DFT results

| Formula | Symmetry | Case | measured | Functional | Result |
|---|---|---|---|---|---|
| Mg28CdZn2GeO32 | I4/mmm | - | - | r²SCANh | magnetic moment 0.00 Bohr magnetons per atom |
| ordered ZnTe0.75Se0.25 | P-43m | - | - | r²SCAN | E_f -0.62 eV/atom |
| LaMoN3 | C2/c | - | - | r²SCAN | lowest formation energy of an AB + BA antisite defect pair 3.93 eV |
| alpha-Fe6Ga5 | - | - | - | r²SCAN | mass density 7.84 g/cm^3; formation energy with respect to competing phases 11 meV atom⁻¹; cohesive energy 3.94 eV/atom; N(EF) 0.41 per eV per atom |
| La3Rh4P4 | Immm | - | - | r²SCAN | rigidity modulus 67 GPa; tensile modulus 173 GPa |
| NiZnGa | Pnma | - | - | r²SCAN, with the LDA for the positron | perfect-crystal positron annihilation lifetime 118 ps |
| Mn5GeSi2 | Cmcm | - | - | r²SCAN+rVV10 | rigidity modulus 83 GPa; tensile modulus 210 GPa |
| CsCl-type PdCu | - | - | - | GGA-PBEsol | mass density 10.86 g/cm^3; formation energy with respect to competing phases -11 meV atom⁻¹; N(EF) 0.74 per eV per atom |
| Hg2Ge2As3P | C2 | - | - | HSE | calculated band-gap energy 0.00 eV |
| Sr2BN2F | Pnma | - | Sr2BN2F (orthorhombic): density 3.933 g/cm³ (X-ray density) | r²SCAN | mass density 3.94 g/cm^3; formation energy with respect to competing phases -18 meV atom⁻¹; cohesive energy 5.42 eV/atom |
| Ba(OH)2·3H2O | Pnma | - | - | r²SCAN | rigidity modulus 16 GPa; tensile modulus 42 GPa |
| HoRhSn | P-62m | (30-32) surface | - | r²SCAN | work function φ 3.93 eV |
| Na2Pd3P3 | Immm | - | - | r²SCAN | mass density 5.50 g/cm^3; formation energy with respect to competing phases 29 meV atom⁻¹; cohesive energy 3.63 eV/atom; N(EF) 0.55 per eV per atom |
| Ba2NbS4 | I4/mmm | - | - | r²SCAN | elongation of the Wulff shape 1; flatness of the crystal's equilibrium form 1.218; surface area fraction of the dominant form on the equilibrium crystal shape 36 %; weighted surface energy of the Wulff shape 0.47 J m⁻²; E_f of a 5 nm nanoparticle -1.822 eV/atom |
| TiNi2 | I4/mmm | - | - | r²SCAN | cell volume per atom 12.2 Å³ per atom |
| Au2(SeO3)2(SeO4) | Cmc21 | - | - | r²SCAN+rVV10 | cell volume per atom 14.5 Å³ per atom |